Calculated properties

compound  case  theory  remark  impurity segregation energy with respect to the substitutional position in bulk Ir (negative = attractive) [eV]
Ru solute atom at the [1-10]-axis Σ11 symmetric tilt CSL boundary on the (113) plane of fcc Ir  one solute per 0.86 nm² of GB, occupying the most loosely packed Ir site  r²SCAN  this method missed its lab check  0.06